First-principles data

| compound | space group | method | bulk modulus [GPa] |
|---|---|---|---|
| Ba2Au | R-3m | PET-OMAD-S (machine-learned potential) | 13 |